Computed values

HSE06 run on AuAsO₄ in C2/c finished: calculated minimum direct band gap = 3.794 eV
LC-ωPBE run on C₄H₂₀B₄Cl₂P₂O₆ in P1̄ finished: calculated minimum direct band gap = 11.19 eV
HSE06 run on Al4SnSiTe2 in I-4, +2% biaxial strain in the (001) plane, other dimensions held finished: calculated minimum direct band gap = 1.573 eV, ΔE vs. the undeformed cell = 7.940 meV/atom, mean in-plane stress (negative in compression) = 2.166 GPa
r2SCAN+rVV10 run on Pb6S2SeTe3 in Pmmm, +1.5% biaxial strain in the (001) plane (remark: doubtful: the gap is so narrow that the bands may be crossed or inverted) finished: calculated minimum direct band gap = 0.209 eV
HSE06 run on ReO3-type ScF₃, ε_[110] = -2%, uniaxial finished: calculated minimum direct band gap = 9.254 eV
DD-r2SCANH run on RbNa₂TcO₄ in I4̄ finished: calculated minimum direct band gap = 3.572 eV
r2SCAN run on C₁₃H₁₆Ru in P2₁2₁2₁, under 8 GPa finished: calculated minimum direct band gap = 3.386 eV
PBEsol run on SrNa₂S₂ in I4/mmm, with the lattice vectors of SrAg₂S₂ finished: calculated minimum direct band gap = 2.426 eV
rev-vdW-DF2 run on Ca2PbCl6 in P-31m, +1.5% biaxial strain in the (0001) plane finished: calculated minimum direct band gap = 3.882 eV
evGW0@r2SCAN run on Sc2CuAlO5 in P3m1 finished: calculated minimum direct band gap = 1.454 eV
SCAN run on Mg₂FeH₆ in Fm3̄m finished: calculated minimum direct band gap = 2.755 eV
SCAN0 run on Na₂CN₂ in C2/m, biaxially strained by +2% in the (001) plane, cell otherwise fixed finished: calculated minimum direct band gap = 5.170 eV